DFT results

Q: What does HSE give for MgSn2O5 [Cmcm]?
A: The theoretical band gap is 3.60 eV.

Task: estimate the r2SCAN+rVV10 result for Mg2ZnS3 (010) [Cc] (atoms: as cut).
Answer: semilocal ionisation energy 5.83 eV and semilocal electron affinity 2.24 eV

Q: What does r2SCAN+rVV10 give for Y3Ni6Zn2 [Im-3m]?
A: The volume is 15.5 Å³ per atom.

Q: What does r²SCAN give for B in an interstitial position (B_i) in Ti4MoC4 [I4/m]?
A: The binding energy of one added B atom is 1.41 eV, the volume that one added B atom takes up is 3.9 Å³ and the change of the cell's net moment with one B atom added is 0.00 μB.

Q: What does r²SCAN give for the (201) surface of Ti2ReB2 [P4/mbm]?
A: The surface energy is 3.38 J/m².

Q: What does HSE give for Cu2B2SeS3 [C2]?
A: The theoretical least direct gap is 2.56 eV and the theoretical band gap with spin-orbit coupling is 2.56 eV.

Q: What does r2SCAN+rVV10 give for Ag8Hg3Sn4TaSe16 (10-1) [P1] (remark: perhaps lowered by a distortion)?
A: The surface energy is 0.38 J/m².

Q: What does HSE give for Sn3WO6 [R-3]?
A: The volume is 15.0 Å³ per atom.

Task: estimate the r²SCAN result for La2GaSe (010) [Cmcm].
Answer: surface energy 0.57 J/m²

Task: estimate the HSEsol result for CaMg15Cd8Te8Se16 [P1].
Answer: theoretical band gap with spin-orbit coupling 2.56 eV, density 4.30 g/cm³ and energy above competing phases 75 meV/atom

Q: What does r²SCAN give for the (10-11) surface of ZrCoGa [P-62m]?
A: The surface energy is 2.03 J/m².

Task: estimate the r2SCAN+rVV10 result for Nd2Bi (001) [I4/mmm].
Answer: surface energy 0.84 J/m²

Q: What does r2SCAN+rVV10 give for HgGeSe (100) [Imm2]?
A: The ionization potential is 4.84 eV.

Q: What does r²SCAN give for Rh2As [Fm-3m]?
A: The density is 10.11 g/cm³, the energy above competing phases is -116 meV/atom, the cohesive energy is 5.11 eV/atom and the states at Fermi level is 0.34 per eV per atom.

Q: What does r²SCAN give for interstitial O in ScHf2N3 [P-3m1]?
A: The binding energy of one added O atom is 0.74 eV, the volume that one added O atom takes up is 12.3 Å³ and the change of the cell's net moment with one O atom added is 0.00 μB.

Task: estimate the r²SCAN result for NdCo2B2 [I4/mmm].
Answer: shear modulus 99 GPa and Young's modulus 243 GPa